Simulation summary

Crystal  Space group  System  Method  Remark  Result
YSb7  Cm  middle pair  DFT-PBEsol  -  electronic DOS in a window of about ±0.4 eV centered on the Fermi energy 0.184 states/eV per atom; pair interaction energy E_int (negative values indicate attraction) -0.345 eV
InGaAl4P2Sb4  Cm  -  optB86b-vdW  doubtful: it includes the strain energy of another functional's geometry  alloy formation enthalpy from the Imm2 parent compounds GaAl2PSb2 and InAl2PSb2 0.828 meV atom⁻¹